Calculated properties

LAK on r2SCAN geometries run on InGaZnO₄ in a low-density amorphous state at 5.24 g/cm³, In atom (with a share of the trapped electrons; neighbours O at 2.13, 2.14 and 2.15 Å; nearest metal Ga at 2.64 Å; 2.62 Å from the defect) at interstitial H (charge -1; as a hydroxyl; nearest metals Zn at 2.5 Å, Ga at 2.5 Å, In at 2.6 Å, In at 2.7 Å and Zn at 3.0 Å) (remark: such values missed their lab check, which had only other elements; a learned potential made the glass; metals trap two of the electrons, and in HSE06 such forms are almost never as stable as charge +1; includes a lasting rearrangement of the glass; the sign means little, as η is near 1) finished: C_Q(¹¹⁵In) = -260 MHz, quadrupole asymmetry parameter η = 0.99